DFT results

crystal & symmetry & case & functional & remark & result \\
\hline
bare Si0.5Ge0.5(100), with buckled dimers (p(2×2)) & - & Cl atom (in Cl3Ti; bonded to Ti) of reacted TiCl4 (split into Cl3Ti (on Ge and Si) and Cl (on Si)), coverage 0.82 per nm² & r2SCAN on r2SCAN+rVV10 geometries & one random arrangement of the alloy; other products may be lower; less sure, as electrons probably drifted into a level that the hole pulls down & Bader charge of Cl with the core hole (hole charge included) 0.08 e; gain in QTAIM electron population of the adsorbate due to the core hole (exaggerates the charge transfer) 0.53 \\
RuO$_2$ (ruthenium(IV) oxide) & P4$_2$/mnm, #136 & $\mathrm{Cl_{i}}$ diffusion, Cl substitutional on an O site by kick-out in the ground state, highest saddle of [001] migration, Cl coordinated by 5 O + 3 Ru, host O atoms off their lattice sites & DFT (r2SCAN) & run without spin, though r2SCAN would give the crystal moments & QTAIM atomic charge q(Cl) -0.01 e; Cl Bader volume 12.5 Å3 \\
bare (010) β-Ga$_2$O$_3$ & - & Cl atom (in Cl2Si; bonded to Si; one of 2 alike) of reacted SiCl4 (split into Cl2Si (on O) and 2 × Cl (on Ga)), coverage = 0.73/nm2 & r2SCAN on r2SCAN+rVV10 geometries & the surface is metastable, as it has a lower form; other products may be lower & Bader charge on Cl in the ground state -0.74 e; Bader charge of Cl with the core hole (hole charge included) 0.03 e; gain in QTAIM electron population of the adsorbate due to the core hole (exaggerates the charge transfer) 0.22; initial-state ΔBE(Cl 2p3/2) range across like atoms (max − min) 0.10 eV \\
bare C54-phase TiSi$_2$(001) & - & Cl atom (bonded to Mo) of intact adsorbed MoOCl4, coverage = 0.64/nm2 & r2SCAN on r2SCAN+rVV10 geometries & the thin slab distorts; the surface is metastable, as it has a lower form; partly dissociated, with a bond stretched by over 18%; at best metastable, as a reacted form is lower & Bader charge on Cl in the ground state -0.56 e \\
V$_2$AlC (vanadium aluminum carbide) & P6$_3$/mmc, #194 & $\mathrm{Cl_{i}}$ diffusion, barrier-top configuration for diffusion confined to the (001) plane, Cl bonded to 3 V, 3 Al, 1 C & DFT (r2SCAN) & - & QTAIM atomic charge q(Cl) -1.46 e; Cl Bader volume 16.7 Å3 \\
pristine iridium (111) substrate & - & Cl atom (bonded to Ge) of intact adsorbed GeCl4, coverage = 0.98/nm2 & r2SCAN on r2SCAN+rVV10 geometries & partly dissociated, with a bond stretched by over 18%; at best metastable, as a reacted form is lower; a charge-transfer final state, so the main line may lie higher & Bader charge of Cl with the core hole (hole charge included) 0.05 e; gain in QTAIM electron population of the adsorbate due to the core hole (exaggerates the charge transfer) 0.76 \\
bare, unpassivated (10$\bar{1}$0) AlN & - & Cl atom (in Cl3Si; bonded to Si; Cl-Si 2.07 Å; one of 2 alike) of the adsorbed product of the step Si2Cl6 → SiCl3* + SiCl3* (SiCl3 = trichlorosilyl), coverage = 1.08/nm2 & r2SCAN on r2SCAN+rVV10 geometries & the product may have lower forms & Bader charge on Cl in the ground state -0.74 e; Bader charge of Cl with the core hole (hole charge included) 0.01 e; gain in QTAIM electron population of the adsorbate due to the core hole (exaggerates the charge transfer) 0.21 \\
bare monoclinic-phase ZrO$_2$ ($\bar{1}$11) substrate & - & Cl atom (bonded to Mo; Cl-Mo 2.29 Å) of intact adsorbed MoOCl4, coverage = 0.75/nm2 & r2SCAN on r2SCAN+rVV10 geometries & partly dissociated, with a bond stretched by over 18%; less sure, as electrons probably drifted into a level that the hole pulls down & Bader charge of Cl with the core hole (hole charge included) 0.12 e; gain in QTAIM electron population of the adsorbate due to the core hole (exaggerates the charge transfer) 0.31 \\
bare Pd(111) & - & Cl atom (in Cl3Ti; bonded to Ti, and to Pd of the surface; one of 3 alike) of the adsorbed product of the step TiCl4 → TiCl3* + Cl*, coverage 0.95 per nm² & r2SCAN on r2SCAN+rVV10 geometries & the product may have lower forms & Bader charge on Cl in the ground state -0.55 e; Bader charge of Cl with the core hole (hole charge included) -0.01 e; gain in QTAIM electron population of the adsorbate due to the core hole (exaggerates the charge transfer) 0.62 \\
hydroxylated α-Al2O3(0001), with 15.3 bridging OH per nm² & - & Cl atom (in Cl3Ta; bonded to Ta; accepting an H bond from O; one of 2 alike) of the adsorbed product of the step O-H* + O-TaCl4* → (O)2TaCl3* + HCl (earlier: TaCl5 binds at O-H and loses Cl as HCl), coverage 0.73 per nm² & r2SCAN on r2SCAN+rVV10 geometries & the product may have lower forms & Bader charge on Cl in the ground state -0.64 e; Bader charge of Cl with the core hole (hole charge included) 0.06 e; gain in QTAIM electron population of the adsorbate due to the core hole (exaggerates the charge transfer) 0.25 \\
bare Co(0001) & - & Cl atom (bonded to 3 Co of the surface; one of 2 alike) of reacted WCl6 (split into Cl4W (on Co) and 2 × Cl (on Co)), coverage 1.19 per nm² & r2SCAN on r2SCAN+rVV10 geometries & other products may be lower & Bader charge on Cl in the ground state -0.53 e; Bader charge of Cl with the core hole (hole charge included) -0.04 e; gain in QTAIM electron population of the adsorbate due to the core hole (exaggerates the charge transfer) 0.64 \\
pristine rhodium (111) substrate & - & Cl atom (bonded to Mo) of intact adsorbed MoCl5, coverage = 1.01/nm2 & r2SCAN on r2SCAN+rVV10 geometries & includes a rearrangement of the slab; a charge-transfer final state, so the main line may lie higher & Bader charge of Cl with the core hole (hole charge included) 0.03 e; gain in QTAIM electron population of the adsorbate due to the core hole (exaggerates the charge transfer) 0.89 \\
Ni$_2$Si (dinickel silicide) & Pnma, #62 & chlorine trapped by the silicon vacancy, chlorine with 9 Ni in its first coordination shell & DFT (r2SCAN) & - & QTAIM atomic charge q(Cl) -0.59 e; Cl Bader volume 13.7 Å3 \\
bare, unpassivated (111) Cu$_2$O & - & Cl atom (in Cl2HSi; bonded to Si) of reacted SiHCl3 (split into Cl2HSi (on Cu and O) and Cl (on Cu)), coverage = 0.81/nm2 & r2SCAN on r2SCAN+rVV10 geometries & another termination may be more stable; the surface is metastable, as it has a lower form; includes a rearrangement of the slab; other products may be lower; less sure, as electrons probably drifted into a level that the hole pulls down & Bader charge of Cl with the core hole (hole charge included) 0.03 e; gain in QTAIM electron population of the adsorbate due to the core hole (exaggerates the charge transfer) 0.24 \\
distorted form of the adsorbate-free c-TaN(100) surface & - & Cl atom (bonded to Ti, and to Ta of the surface; one of 4 alike) of intact adsorbed TiCl4, coverage = 0.65/nm2 & r2SCAN on r2SCAN+rVV10 geometries & the thin slab distorts; the surface is metastable, as it has a lower form & Bader charge on Cl in the ground state -0.68 e; Bader charge of Cl with the core hole (hole charge included) -0.04 e; gain in QTAIM electron population of the adsorbate due to the core hole (exaggerates the charge transfer) 0.56; initial-state ΔBE(Cl 2p3/2) range across like atoms (max − min) 0.23 eV \\
bare, unpassivated (110) GaAs & - & Cl atom (in Cl3Ti; bonded to Ti; one of 3 alike) of the adsorbed product of the step TiCl4 → TiCl3* + Cl*, coverage = 0.74/nm2 & r2SCAN on r2SCAN+rVV10 geometries & the product may have lower forms & Bader charge on Cl in the ground state -0.56 e; initial-state ΔBE(Cl 2p3/2) range across like atoms (max − min) 0.32 eV \\